Computed values

At the DFT (r2SCAN) level, Zr3Be4Si2 in P-3m1, No. 164 shows a mean atomic volume of 14.2 A^3/atom.
According to DFT (r2SCAN), the (110) surface of ZrVZn4 in P4/mmm has a vacuum work function of 3.98 eV.